{"formula": "Cu₂AuAsS₄", "sg": "#121", "xc": "r2SCAN", "Cu 3d orbital occupancy per atom": 9.7, "occupied Cu 3d band center relative to the Fermi level [eV]": -2.35, "Au 5d orbital occupancy per atom": 9.7, "occupied Au 5d band center relative to the Fermi level [eV]": -3.79, "As 4s orbital occupancy per atom": 1.5, "occupied As 4s band center relative to the Fermi level [eV]": -13.46}
{"formula": "PdPt₇Ge₂Bi₂", "sg": "#139", "xc": "r2SCAN", "Pd 4d orbital occupancy per atom": 9.2, "occupied Pd 4d band center relative to the Fermi level [eV]": -2.81, "Pt 5d orbital occupancy per atom": 9.0, "occupied Pt 5d band center relative to the Fermi level [eV]": -3.28, "Ge 4s orbital occupancy per atom": 1.5, "occupied Ge 4s band center relative to the Fermi level [eV]": -8.81}
{"formula": "alpha-Ni₂P₂O₇", "sg": "#14", "xc": "r²SCAN+U", "Ni 3d orbital occupancy per atom": 8.2, "normalized first moment of the occupied Ni 3d projected density of states about the VBM [eV]": -2.46, "P 3p orbital occupancy per atom": 1.1, "normalized first moment of the occupied P 3p projected density of states about the VBM [eV]": -5.83, "O 2p orbital occupancy per atom": 5.1, "normalized first moment of the occupied O 2p projected density of states about the VBM [eV]": -3.43}
{"formula": "Cs2Rb2HgSb2", "sg": "R-3m", "xc": "r²SCAN+rVV10", "Sb 5s orbital occupancy per atom": 1.8, "normalized first moment of the occupied Sb 5s projected density of states about the VBM [eV]": -7.85, "Sb 5p orbital occupancy per atom": 4.6, "normalized first moment of the occupied Sb 5p projected density of states about the VBM [eV]": -0.64}
{"formula": "Cs₄Nb₃Si₄O₁₇", "sg": "#12", "xc": "r2SCAN", "Cs 5p orbital occupancy per atom": 5.9, "normalized first moment of the occupied Cs 5p projected density of states about the VBM [eV]": -9.70, "Nb 4d orbital occupancy per atom": 2.6, "normalized first moment of the occupied Nb 4d projected density of states about the VBM [eV]": -6.58, "Si 3p orbital occupancy per atom": 0.9, "normalized first moment of the occupied Si 3p projected density of states about the VBM [eV]": -7.90}
{"formula": "HfCuSi₂", "sg": "#129", "xc": "r2SCAN", "Hf 5d orbital occupancy per atom": 3.4, "occupied Hf 5d band center relative to the Fermi level [eV]": -2.60, "Cu 3d orbital occupancy per atom": 9.7, "occupied Cu 3d band center relative to the Fermi level [eV]": -3.70, "Si 3p orbital occupancy per atom": 2.9, "occupied Si 3p band center relative to the Fermi level [eV]": -3.40}
{"formula": "BaPdGe3", "sg": "I4mm", "xc": "r2SCAN", "Ba 5p orbital occupancy per atom": 5.9, "occupied Ba 5p band center relative to the Fermi level [eV]": -13.46, "Pd 4d orbital occupancy per atom": 9.3, "occupied Pd 4d band center relative to the Fermi level [eV]": -3.56, "Ge 4s orbital occupancy per atom": 1.6, "occupied Ge 4s band center relative to the Fermi level [eV]": -8.19}
{"formula": "Y₆SnAs₂Se₃", "sg": "#12", "xc": "r²SCAN+rVV10", "Y 4d orbital occupancy per atom": 2.0, "Sn 5s orbital occupancy per atom": 1.3, "occupied Sn 5s band center relative to the Fermi level [eV]": -7.57, "Sn 5p orbital occupancy per atom": 3.2, "occupied Sn 5p band center relative to the Fermi level [eV]": -1.84, "As 4s orbital occupancy per atom": 1.5}
{"formula": "NbPd12Cu6", "sg": "R-3", "xc": "r2SCAN", "Nb 4d orbital occupancy per atom": 3.8, "occupied Nb 4d band center relative to the Fermi level [eV]": -3.42, "Pd 4d orbital occupancy per atom": 9.4, "occupied Pd 4d band center relative to the Fermi level [eV]": -2.84, "Cu 3d orbital occupancy per atom": 9.8, "occupied Cu 3d band center relative to the Fermi level [eV]": -2.24}
{"formula": "KBe₂F₅", "sg": "#5", "xc": "r2SCAN", "K 3p orbital occupancy per atom": 6.0, "normalized first moment of the occupied K 3p projected density of states about the VBM [eV]": -8.89, "F 2p orbital occupancy per atom": 5.6, "normalized first moment of the occupied F 2p projected density of states about the VBM [eV]": -1.74}
{"formula": "Ba3CrZr2O9", "sg": "C2/m", "xc": "r²SCAN+U", "Ba 5p orbital occupancy per atom": 5.9, "normalized first moment of the occupied Ba 5p projected density of states about the VBM [eV]": -10.68, "Cr 3d orbital occupancy per atom": 3.9, "normalized first moment of the occupied Cr 3d projected density of states about the VBM [eV]": -2.85, "Zr 4d orbital occupancy per atom": 1.9, "normalized first moment of the occupied Zr 4d projected density of states about the VBM [eV]": -3.17}
{"formula": "BaTaSbS₆", "sg": "#149", "xc": "r²SCAN+rVV10", "Ba 5p orbital occupancy per atom": 6.0, "normalized first moment of the occupied Ba 5p projected density of states about the VBM [eV]": -12.09, "Ta 5d orbital occupancy per atom": 3.5, "Sb 5s orbital occupancy per atom": 1.4, "normalized first moment of the occupied Sb 5s projected density of states about the VBM [eV]": -9.98, "Sb 5p orbital occupancy per atom": 2.4}
{"formula": "NbO2F", "sg": "Amm2", "xc": "r2SCAN", "Nb 4d orbital occupancy per atom": 2.4, "normalized first moment of the occupied Nb 4d projected density of states about the VBM [eV]": -3.85, "O 2p orbital occupancy per atom": 4.8, "normalized first moment of the occupied O 2p projected density of states about the VBM [eV]": -2.16, "F 2p orbital occupancy per atom": 5.5, "normalized first moment of the occupied F 2p projected density of states about the VBM [eV]": -4.76}
{"formula": "PrTeCl", "sg": "#129", "xc": "r²SCAN+rVV10", "Pr 5d orbital occupancy per atom": 1.8, "Te 5s orbital occupancy per atom": 1.7, "normalized first moment of the occupied Te 5s projected density of states about the VBM [eV]": -10.29, "Te 5p orbital occupancy per atom": 4.6, "normalized first moment of the occupied Te 5p projected density of states about the VBM [eV]": -1.80, "Cl 3p orbital occupancy per atom": 5.4}
{"formula": "La₅Cu₂Zn₅", "sg": "#12", "xc": "r2SCAN", "La 5d orbital occupancy per atom": 2.6, "occupied La 5d band center relative to the Fermi level [eV]": -1.68, "La 4f orbital occupancy per atom": 0.2, "occupied La 4f band center relative to the Fermi level [eV]": -1.16, "Cu 3d orbital occupancy per atom": 9.7, "occupied Cu 3d band center relative to the Fermi level [eV]": -3.26}
{"formula": "cubic Sr₂CdWO₆", "xc": "r2SCAN", "Cd 4d orbital occupancy per atom": 9.9, "normalized first moment of the occupied Cd 4d projected density of states about the VBM [eV]": -6.08, "W 5d orbital occupancy per atom": 3.0, "normalized first moment of the occupied W 5d projected density of states about the VBM [eV]": -4.42, "O 2p orbital occupancy per atom": 5.1, "normalized first moment of the occupied O 2p projected density of states about the VBM [eV]": -2.27}